Q: What does hybrid DFT (HSE06) give for Sn₃W₄S₁₁ [P3]?
A: The calculated smallest direct band-gap energy Eg,dir is 2.01 eV.

Task: estimate the r2SCAN+rVV10 result for CuAlSi₂N₄ [Pc].
Answer: V/N 10 Å^3/atom

Task: estimate the r2SCAN+rVV10 result for Cs₄Fe₃AuAl₃H₁₈ [R3].
Answer: V/N 13 Å^3/atom

Task: estimate the DFT (r2SCAN) result for CoAl3O6 [R3].
Answer: calculated VBM–CBM gap 2.4 eV

Task: estimate the DFT (r2SCAN) result for Fe₃RuB₁₆ [P2/m] (remark: the magnetic order is undecided).
Answer: net magnetization 0.1 μB per atom

Q: What does DFT (r2SCAN) give for the (112) facet of RbBa₂TiO₄F [I4/mcm]?
A: The surface energy γ is 0.6 J m⁻².

Task: estimate the DFT (r2SCAN) result for the (11-2) surface of TiFe2BeSi2 [C2/m].
Answer: work function φ 4.3 eV

Task: estimate the DFT (r2SCAN) result for ZnBeO₂ [I-42d].
Answer: crystallographic density Dx 4.91 g cm⁻³, decomposition energy ΔEd (compound minus competing phases) 43 meV atom⁻¹ and cohesive energy per atom 4.98 eV atom⁻¹

Task: estimate the DFT (r2SCAN) result for Nb₆AuIn [Pmna].
Answer: crystallographic density Dx 9.91 g cm⁻³, decomposition energy ΔEd (compound minus competing phases) 21 meV atom⁻¹, cohesive energy per atom 5.65 eV atom⁻¹ and D(EF) 1.27 per eV per atom

Q: What does DFT (r2SCAN) give for LiAuAl₂ [Fm-3m]?
A: The crystallographic density Dx is 7.19 g cm⁻³, the decomposition energy ΔEd (compound minus competing phases) is 95 meV atom⁻¹, the cohesive energy per atom is 3.43 eV atom⁻¹ and the D(EF) is 0.17 per eV per atom.

Task: estimate the Boltzmann equation in r2SCAN+rVV10 result for Pb₇Bi₄Te₁₁Se₂ [P-1] (temperature: 300).
Answer: Tr(κL)/3 at 300 K from DFT (r2SCAN) and the Boltzmann transport equation 0.65 W m⁻¹ K⁻¹, κ_lat along the lowest-conductivity axis (T = 300 K, BTE, r²SCAN) 0.58 W m⁻¹ K⁻¹, κL,max/κL,min at 300 K (r2SCAN, BTE) 1.25, average frequency-normalised phonon linewidth at 300 K (Boltzmann transport, r2SCAN) 5.24 % and relative coherence contribution to the lattice thermal conductivity at 300 K (BTE, r2SCAN) 36.50 %

Task: estimate the r2SCAN+rVV10 result for (PH₄)Cl·3HF [R3].
Answer: bulk modulus B0 12 GPa